crystal  case  functional  remark  energy change on reactive adsorption of the gas-phase molecule (negative if exothermic) [eV]
butanal adsorbed on Si(100)-(2×1), with one H on each dimer atom  coverage 0.85 per nm², reacted: C4H9O (with H from the surface, on Si)  rev-vdW-DF2//r2SCAN+rVV10  not checked against measurements; other products may be lower  -1.77